Crystal & Symmetry & System & Theory & Remark & Result \\
\hline
B2 TiFe & - & - & the RPA on formation and cohesion (on r²SCAN's orbitals) & - & RPA cohesive energy 4.76 eV per atom \\
Li$_2$CaI$_4$ & #91 & - & hybrid DFT (HSE06) & - & computed band gap 5.06 eV \\
La12Ni6Zn & Im-3 & (110) surface, another cut, no spin & DFT (r2SCAN) & perhaps lowered by a distortion & surface energy γ 0.83 J/m² \\
Sr2PtO3 & Immm & - & DFT (r2SCAN) & - & net magnetization 0.00 μB/atom \\
L21 Pd$_2$MnSn & - & (331) surface plane & DFT (r2SCAN) & - & surface energy γ 1.20 J/m² \\
yttrium ruthenate & #227 & - & PBEsol+DMFT at 600 K & - & magnetic-ion contribution to the states at the poorer edge of that gap 0.00 % \\
Ti2VIn & Fm-3m & j: 0.2, double counting: fixed, bands: pbesol, kelvin: 600 & PBEsol+DMFT at 600 K with J = 0.2 eV and a fixed double counting, paramagnetic & - & gap in the paramagnetic DMFT spectral function 0.0 eV; ratio of the DMFT effective mass to the band mass 1.28; electronic specific heat coefficient γ per formula unit from dynamical mean-field theory 18.6 mJ/(mol K²); maximum persistent local magnetic moment along one axis in the paramagnetic state (DMFT) 0.38 Bohr magnetons; largest single-axis instantaneous local moment from dynamical mean-field theory 1.62 Bohr magnetons \\
ordered Mg$_{0.25}$Cd$_{0.25}$Zn$_{0.5}$S & #121 & - & the RPA on the volume (on r²SCAN's orbitals) & - & RPA equilibrium volume 21.63 A^3/atom \\
ordered Mg$_{0.25}$Cd$_{0.5}$Zn$_{0.25}$Te & #82 & (103) surface plane & r²SCAN+rVV10 & - & surface energy γ 0.55 J/m² \\
CsCl-type DyMg & - & (210) surface plane & DFT (r2SCAN) & - & surface energy γ 1.10 J/m² \\
KNa2YI6 & R3 & (0001) surface & r²SCAN+rVV10 & - & surface energy γ 0.13 J/m² \\
Fe$_3$Al$_2$Ge$_4$ & #63 & - & DFT (PBEsol) & - & shear modulus μ 81 GPa; Young's modulus (Y) 209 GPa \\